With PBEsol, we obtain for VCo4Ge6 (I-42m) (remark: doubtful: the average over energy may be far from the value at the Fermi level itself, and can even change the other way) a density of states within about 0.4 eV of the Fermi energy of 0.648 states/eV per atom. With SOGGA, we obtain for monoclinic intermetallic Pt4Rh2NiAl7 (C2/m) a density of states within about 0.4 eV of the Fermi energy of 0.415 states/eV per atom.